[r2SCAN+rVV10] (01-12) surface of α-AlF3 at its pentacoordinate site, reaction Al* + F* + HCOOH(g) → Al(HCOO)* + HF(g) at a top Al atom (originally bonded to 5 F), lateral cell area of 1.92 nm² (remark: not checked against measurements): reaction energy of the ligand uptake step = -1.12 eV
[rev-vdW-DF2//r2SCAN+rVV10] NiCl2(10-14), reaction Ni(C2H5)* + Cl* + C2H6(g) → Ni(C2H5)2* + HCl(g) at a top Ni atom (originally bonded to 5 Cl), lateral cell area of 1.44 nm² (remark: not checked against measurements; another spin state is close in energy; includes a rearrangement of the surface; its electronic state is in doubt): reaction energy of the ligand uptake step = 1.06 eV